transition-state theory on HSE06-D3(BJ)//r²SCAN+rVV10 gives the reaction O-H* + Ru(tmm)(CO)3 → O-Ru(CO)3(tmm·H)* (Ru(tmm)(CO)3 = tricarbonyl(trimethylenemethane)ruthenium) at a full inhibitor layer of trimethoxy(propyl)silane (bound by Si(nPr)(OMe)3 + H* → SiC5H13O2* + CH4O; 1.6 per nm²) on amorphous Ta₂O₅ with 4.7 OH per 100 Å² of surface (lateral cell area 1.27 nm², under 10 Pa of gas) (remark: not checked against measurements; a higher saddle may lie on the way; an unconfirmed saddle; one patch of a glass that a learned potential made; the product can fall back, so it assumes a further step that takes 1 s; the slab has a lower form; with estimated vibrations) a log10 of the site-normalised net rate (s⁻¹) at 150 °C, parallel reactions not considered of -10.5, a log10 of the site-normalised net rate (s⁻¹) at 250 °C, parallel reactions not considered of -9.2 and a log10 of the site-normalised net rate (s⁻¹) at 350 °C, parallel reactions not considered of -10.0. transition-state theory on ωB97M-V//r²SCAN+rVV10 predicts that the reaction O-H* + HfCp2Cl2 → O-Hf(C5H5)Cl2* + CpH (HfCp2Cl2 = dichlorobis(cyclopentadienyl)hafnium) at a full inhibitor layer of acetic acid (bound by AcOH + OH* → C2H3O2* + H2O; 3.4 per nm²) on amorphous SiO₂ with 4.1 OH per 100 Å² of surface (lateral cell area 1.45 nm², under 10 Pa of gas) (remark: not checked against measurements; a spectator ligand has slipped on or left its metal; one patch of a glass that a learned potential made; the slab has a lower form; with estimated vibrations) has a log10 of the site-normalised net rate (s⁻¹) at 150 °C, parallel reactions not considered of -34.4, a log10 of the site-normalised net rate (s⁻¹) at 250 °C, parallel reactions not considered of -28.5 and a log10 of the site-normalised net rate (s⁻¹) at 350 °C, parallel reactions not considered of -24.4.